{"formula": "Zn₃Al₃Ga₂", "sg": "No. 166", "xc": "PBEsol", "remark": "doubtful: the cell and its end members may not have kept one structure", "mixing enthalpy with respect to R3̄m Zn₃Ga₅ and R3̄m Zn₃Al₅ [meV/atom]": 0.591}